Within r2SCAN meta-GGA, hexagonal FeV3Zr2 (P6_3/mmc, no. 194) is found to have a volume of 16.3 Å³ per atom. monoclinic AuBaSbTe3 (P2_1/m, no. 11) was studied in r²SCAN+rVV10, where its volume equals 32.9 Å³ per atom. rhombohedral In4Mg2CaBa (R-3m, no. 166) was studied in r2SCAN meta-GGA, where its volume equals 29.5 Å³ per atom. monoclinic AgCuK4As2 (C2/m, no. 12) was studied in r²SCAN+rVV10, where its volume equals 28.0 Å³ per atom.